{"compound": "Ru2Rh3Pt4", "space_group": "C2/m", "method": "r2SCAN", "V_zz(Ru) [×10²¹ V/m²]": -0.82, "η_Q(Ru)": 0.76, "magnitude of C_Q(Ru) [MHz]": 9.11, "maximum ruthenium nuclear quadrupole resonance (NQR) frequency [MHz]": 2.51}